Compound & Symmetry & Case & Functional & Remark & Result \\
\hline
Ga$_{3}$Al$_{4}$As$_{7}$ & Imm2, no. 44 & - & HSE06 & - & calculated widest gap near the Fermi level 2.053 eV; calculated gap between filled and empty levels 2.053 eV \\
ScFe$_{4}$Ga$_{4}$Al$_{4}$ & I4/mmm, no. 139 & - & HISS & - & density of states within about 0.4 eV of the Fermi level 0.271 states/eV per atom; spin polarisation near the Fermi level -27.07 %; largest spin moment on one atom 2.646 μB \\
BeCd3Te4 & I-42m & Cu substituting for Cd (site 1 of 2), 1 in 15 & r2SCANh & - & calculated widest gap near the Fermi level 1.698 eV; net spin moment of the cell 1 μB; largest spin moment on one atom 0.238 μB \\
ordered Sc$_{0.5}$In$_{0.5}$N & P1, no. 1 & Ti at the Sc position (Ti$_{\mathrm{Sc}}$) (site 3 of 3), 1 in 6 & LDA & doubtful: it includes the strain energy of another functional's geometry & substitution energy 1.01 eV \\
SrRhGa & P4/nmm & - & PET-MAD-S 1.6 (machine-learned potential) & - & shear modulus (Hill average) 29.46 GPa; Young's modulus (Hill average) 69.81 GPa; elastic constant C11 115.5 GPa; elastic constant C12 30.53 GPa; elastic constant C13 19.41 GPa; elastic constant C33 31.48 GPa \\
ordered PtSSe$_{0.6}$Te$_{0.4}$ & P3m1, no. 156 & neutral Pt-on-Se antisite (Pt$_{\mathrm{Se}}$) (site 2 of 3), 45-atom cell, from the pure elements & rVV10 & - & formation energy 0.88 eV \\
Mg$_{3}$Ge$_{2}$(101) slab & P4$_{3}$2$_{1}$2, no. 96 & 9.9 Å film & HSE06 & - & density of states within about 0.2 eV of the Fermi level 0.184 states/eV per atom \\
Ba6PtS5 & C2/m & (010) surface, 13.4 Å film & HSE06 & - & ionization potential 4.51 eV \\
Sr$_{4}$Bi$_{2}$O(100) slab & I4mm, no. 107 & 5.0 Å film & HSE06 & - & calculated band gap 0.92 eV \\
Pd5Au & C2/m & (100) surface, 6.8 Å film & HSE06 & - & calculated band gap 0.00 eV \\
Rh$_{4}$NiSi$_{2}$ & R-3m, no. 166 & neutral Rh vacancy (V$_{\mathrm{Rh}}$) (5-fold site), 28-atom cell, from the pure elements & MACE-MPA-0 (machine-learned potential) & - & formation energy 0.48 eV \\
Li$_{3}$AcAsP & C2/m, no. 12 & - & r2SCAN+D3(BJ)-ATM & - & hole mass (harmonic mean over directions) 0.394 m_e; energy of mixing from Li3AcP2 and Li3AcAs2 in the P-3m1 structure 2.148 meV/atom \\
Zr3C2N & - & (10-10) film, about 8 Å thick ({211} on the underlying cubic axes), with Si for the outermost C & HSE06 & - & work function 4.37 eV \\
SrMg$_{6}$Zn$_{4}$ & P-6m2, no. 187 & - & LAK & - & density of states within about 0.4 eV of the Fermi level 0.346 states/eV per atom \\
USbTe & P4/nmm, no. 129 & - & PBEsol & - & formation energy -0.46 eV per atom \\
Cs2LiYI6 & Fm-3m & neutral Cs vacancy, 40-atom cell & r2SCAN & doubtful & net spin moment of the cell 0.994 μB \\